| Formula | Theory | Remark | Valence band offset (SnSe2 relative to Mo0.25W0.75Se2) [eV] |
|---|---|---|---|
| bilayer with Mo0.25W0.75Se2 on top of SnSe2 | r2SCAN+rVV10 with HSE06 band edges | this method failed a lab check: barrier for holes | -1.139 |